Simulation summary

- Sr (space group Im-3m), (110) surface, 16.5 Å film: PW91 (remark: doubtful) mean density of states in a window of roughly ±0.2 eV centred on EF 1.155 states/eV per atom
- TiPdSi₂ (space group P2₁/m, No. 11): PBE+rVV10L mean density of states in a window of roughly ±0.2 eV centred on EF 0.332 states/eV per atom
- ScAgGe, (10-10) film, about 8 Å thick (on the ordered crystal's own axes): r2SCAN+rVV10 mean density of states in a window of roughly ±0.2 eV centred on EF 0.501 states/eV per atom
- NiSi2 (space group Fm-3m), (111) surface, 18.7 Å film: DFT-PBEsol mean density of states in a window of roughly ±0.2 eV centred on EF 0.313 states/eV per atom
- Ag (space group Fm-3m), (111) surface, 18.7 Å film: DFT-r2SCAN mean density of states in a window of roughly ±0.2 eV centred on EF 0.262 states/eV per atom
- TaNbAsP (space group Imm2), (100) surface, 10.1 Å film: DFT-PBE mean density of states in a window of roughly ±0.2 eV centred on EF 0.488 states/eV per atom
- (112̄0) ZrNbN₂ surface (space group P6̄m2, No. 187), 9.2 Å thick layer: r2SCAN+rVV10 mean density of states in a window of roughly ±0.2 eV centred on EF 0.500 states/eV per atom
- Mo₂As₂O (space group R3̄m, No. 166): DFT-r2SCAN mean density of states in a window of roughly ±0.2 eV centred on EF 0.637 states/eV per atom
- MnSb, (10-10) film, thickness ≈ 10 Å, As substituted for the outermost Sb: DFT-PBEsol mean density of states in a window of roughly ±0.2 eV centred on EF 0.624 states/eV per atom, spin polarization near EF 6.03 %, maximum site-projected spin moment 3.072 Bohr magnetons
- (112̄0) AlB2-type ScB₂ surface, 9.4 Å thick layer: DFT-PBEsol (remark: doubtful) mean density of states in a window of roughly ±0.2 eV centred on EF 0.436 states/eV per atom
- 1T-TiSe₂: DFT-PBEsol mean density of states in a window of roughly ±0.2 eV centred on EF 0.319 states/eV per atom, mean magnitude of the group velocity on the Fermi surface 4.284 10⁵ m/s
- (110) α′-CoFe surface, 11.9 Å thick layer: DFT (LDA) mean density of states in a window of roughly ±0.2 eV centred on EF 0.736 states/eV per atom, spin polarization near EF -51.46 %, maximum site-projected spin moment 2.813 Bohr magnetons
- HoS (space group Fm3̄m, No. 225): DFT-r2SCAN mean density of states in a window of roughly ±0.2 eV centred on EF 1.609 states/eV per atom, mean magnitude of the group velocity on the Fermi surface 1.816 10⁵ m/s, spin polarization near EF -82.31 %, maximum site-projected spin moment 3.611 Bohr magnetons
- (100) BaFe₂PAs surface (space group I4mm, No. 107), 5.8 Å thick layer: DFT-r2SCAN (remark: doubtful) mean density of states in a window of roughly ±0.2 eV centred on EF 1.002 states/eV per atom
- ordered W₀.₅Mo₀.₅N (space group Imm2, No. 44): rev-vdW-DF2 mean density of states in a window of roughly ±0.2 eV centred on EF 0.529 states/eV per atom, mean magnitude of the group velocity on the Fermi surface 5.814 10⁵ m/s
- (112̄0) AlTaCSi surface (space group R3m, No. 160), 6.1 Å thick layer: DFT-r2SCAN mean density of states in a window of roughly ±0.2 eV centred on EF 0.398 states/eV per atom
- (010) WRuO₄ surface (space group Cmmm, No. 65), 3.4 Å thick layer: DFT-PBEsol mean density of states in a window of roughly ±0.2 eV centred on EF 1.083 states/eV per atom
- HfTiSi4 (space group F222), (110) surface, 8.5 Å film: DFT-PBEsol mean density of states in a window of roughly ±0.2 eV centred on EF 0.633 states/eV per atom
- B20 NiSi (space group P213), (110) surface, 9.6 Å film: AM05 mean density of states in a window of roughly ±0.2 eV centred on EF 0.406 states/eV per atom
- Ga₂NP (space group P3m1, No. 156): DFT-PBEsol mean density of states in a window of roughly ±0.2 eV centred on EF 0.089 states/eV per atom
- (101̄0) ZrTi₂N₃ surface (space group P3̄m1, No. 164), 8.0 Å thick layer: WC mean density of states in a window of roughly ±0.2 eV centred on EF 0.538 states/eV per atom
- 2H-TaS₂ (space group P6₃/mmc, No. 194): WC mean density of states in a window of roughly ±0.2 eV centred on EF 0.754 states/eV per atom
- Ta2NbC3 (space group C2/m), (100) surface, 13.3 Å film: DFT-PBEsol mean density of states in a window of roughly ±0.2 eV centred on EF 0.270 states/eV per atom
- (110) NaTl surface (space group Pm3̄m, No. 221), 13.6 Å thick layer: vdW-DF2 mean density of states in a window of roughly ±0.2 eV centred on EF 0.610 states/eV per atom